aqueous [Hf(C2H4NO2)(C2H5NO2)(OH)(H2O)3]²⁺, pentagonal bipyramidal, singlet, ligand bound by 1 amine N and 2 carboxyl O, protonated at amine N; ligand, in any protonation state: glycinate
functional: ωB97M-V/SMD//B3LYP-D4 with no outer waters
lowest Hf–O(carboxyl) Wiberg bond index: 0.44
max WBI(Hf–O_carboxyl): 0.55
WBI(Hf–N_amine): 0.41
Hf–OH Wiberg bond index: 1.06
Hf–Ow Wiberg bond index (min): 0.35
highest Wiberg bond index (WBI) between Hf and a coordinated water molecule: 0.40